Calculated properties

* an O vacancy holding one H in amorphous In-Ga-Mg oxide (In:Ga:Mg = 1:1:1), Fermi level at the conduction band minimum, against ½O2 and ½H2: HISS (remark: a learned potential made the glass; not checked against measurements) standard deviation over sites of the formation energy (charge +1) 0.51 eV
* gaseous ScCp3, name: tris(cyclopentadienyl)scandium: binary-encounter-Bethe (BEB) theory on G0W0 levels//ωB97X-D3(BJ) (remark: not checked against measurements) total electron-impact ionization cross section at 8 eV 0.316 Å², total electron-impact ionization cross section at 10 eV 2.07 Å², total electron-impact ionization cross section at 12 eV 4.38 Å², total electron-impact ionization cross section at 15 eV 9.22 Å², total electron-impact ionization cross section at 20 eV 17.9 Å², total electron-impact ionization cross section at 30 eV 30.3 Å²
* transition state for F diffusion into Si-terminated TaSi2(10-12), most weakly bound F adatom at a coverage of 4.9 atoms/nm² (5 per cell), the rest remaining adsorbed, between its most stable surface site and its most stable subsurface site within 2.15 Å of the surface: rev-vdW-DF2 largest displacement of a host atom (in the cell, from all its F atoms together) 1.28 Å, strain energy of the host lattice (in the cell, from all its F atoms together) 2.78 eV
* In on P's site near the interface of pseudomorphic In0.5Ga0.5As on InP(001), 5.2 Å into the InP from interface 1, at a site bonded to 4 In: TASK (remark: one site in one model; one charge is only metastable; not converged with the cell's size; the same calculation in HSE06 missed its lab check) transition level above valence band of In0.5Ga0.5As (+2/+1) -0.44 eV
* amorphous gallium zinc oxide with an atomic Ga:Zn ratio of 5:1, O atom (bonded to 2 Ga and 1 Zn; 3.24 Å from the defect) at interstitial H (charge -1; as H on metal; nearest metals Ga at 1.5 Å, Ga at 2.7 Å, Ga at 2.8 Å, Ga at 3.2 Å and Zn at 3.4 Å): LAK on r²SCAN geometries (remark: such values missed their lab check; a learned potential made the glass; usually not the lowest form at this charge) quadrupole coupling C_Q of ¹⁷O 4.68 MHz
* MgO(100)-supported Nb_6 cluster (bare support), unreacted adsorbed state: rev-vdW-DF2 (remark: the same calculation in r2SCAN+rVV10 missed its lab check; the program warned about an electronic state) energy of the heaped or upright form less the flat-lying form -1.27 eV
* perovskite BaZrO3 with 1 Ba vacancy and 1 O vacancy in 8 formula units, lowest arrangement found, stress-free, space group Amm2: r²SCAN+rVV10 (remark: not checked against measurements) effective coordination number of Zr 5.7, largest displacement of Zr from its ideal site 0.15 Å, largest displacement of O from its ideal site 0.30 Å
* transition state for oxygen diffusion into stepped iridium(211), O overlayer of 15.1 nm⁻² (11/cell), least-bound adatom between its lowest-energy sites at depth ≤ 2.15 Å and at 2.15–4.3 Å, the rest remaining on the surface: rev-vdW-DF2 height of O above the clean surface's top atoms -2.76 Å, distance from O to the nearest Ir 1.96 Å, distance from O to the nearest other O of the layer 3.62 Å, Bader charge of O -0.82 e
* Os2Al3 [I4/mmm], self-supporting film (orientation (101), thickness 1.27 nm), [1-1-1] transport at 300 K, 21-atomic-layer slab with two Al-terminated surfaces, each cleaved 0.59 Å above the underlying Al layer: r2SCAN meta-GGA (remark: not checked against measurements; magnetic here, unlike the bulk, perhaps spuriously; functionals differ widely on its moments) ballistic conductance per width 3.50 G₀/nm, ballistic conductance per cross-sectional area 0.213 ×10¹⁵ S/m², ratio to the bulk's ballistic conductance per area 0.709, ratio to the bulk's conductivity (at the same constant relaxation time) 0.542, share of the ballistic conductance in the majority spin channel 51 %
* oxidative addition Ir(CH2CHCH2)(CO)2(g) + H2O(g) → IrH(CH2CHCH2)(OH)(CO)2(g): ωB97X-D3(BJ) Hirshfeld charge on the Ir in the product 0.19 e
* clean (10-10) surface of AlN, C atom (in C4F3; bonded to 2 C, and to N of the surface) of reacted hexafluorobutadiene (split into 3 × F (on Al) and C4F3 (on Al and N)), adsorbed at an areal density of 1.08/nm²: PBEsol ΔSCF on r²SCAN+rVV10 geometries (remark: not checked against measurements; other products may be lower; less sure, as electrons probably drifted into a level that the hole pulls down) core-level C 1s binding-energy shift (relative to C bonded to 2 C and F in gaseous C4F6) -2.79 eV
* a-InGaZnO4 (cooling rate 3 K/ps), Zn atom (bonded to 5 O and 1 H; to 4 O without the defect; 2.05 Å from the defect) at an O vacancy holding two H (charge 0; as two H on metals; the missing O was bonded to 2 In and 2 Zn; nearest metals In at 2.0 Å, Zn at 2.0 Å, Zn at 2.2 Å, In at 2.7 Å and Ga at 3.3 Å): HSE06 on r²SCAN geometries (remark: such values missed their lab check; a learned potential made the glass) quadrupole coupling C_Q of ⁶⁷Zn 26.9 MHz